Simulation summary

Calculations on In2Ge2O5 (P-3m1, no. 164) with r2SCAN+rVV10 yield a hole effective mass (harmonic mean over directions) of 1.180 m₀.
Calculations on SnSiO3 (Amm2, no. 38) with LDA yield a hole effective mass (harmonic mean over directions) of 1.066 m₀.
With PBEsol, we obtain for Y2MgZrO6 (P21/c, no. 14) (remark: doubtful) a hole effective mass (harmonic mean over directions) of 1.248 m₀.
Calculations on CsCu2Br3 (Cmcm) (+1% uniaxial strain along [010], other dimensions held) with PBE+D3(BJ) yield a hole effective mass (harmonic mean over directions) of 1.988 m₀.
Calculations on Li2TaNbO6 (Pmm2) with SCAN (remark: doubtful) yield a hole effective mass (harmonic mean over directions) of 1.649 m₀.
Calculations on In4AlP5 (Imm2, no. 44) with rVV10 yield a hole effective mass (harmonic mean over directions) of 0.147 m₀.
Calculations on a two-dimensional crystal of CaH2O2 with PBEsol yield a hole effective mass (harmonic mean over directions) of 1.268 m₀.
Calculations on Ag2TaNbO6 (R-3, no. 148) with PBE yield a hole effective mass (harmonic mean over directions) of 1.740 m₀.
Calculations on CSi9 (I-4, no. 82) with GLLB-SC yield a hole effective mass (harmonic mean over directions) of 0.341 m₀.
Calculations on CuNbO3 (R-3c, no. 167) with GLLB-SC (remark: doubtful) yield a hole effective mass (harmonic mean over directions) of 3.222 m₀.
Calculations on zirconium disulfide (P21/c, no. 14) with PBEsol yield a hole effective mass (harmonic mean over directions) of 0.429 m₀.
Calculations on PbZrTa2Se8 (Cm, no. 8) with PBE (remark: doubtful: the gap is so narrow that the bands may be inverted) yield a hole effective mass (harmonic mean over directions) of 1.545 m₀.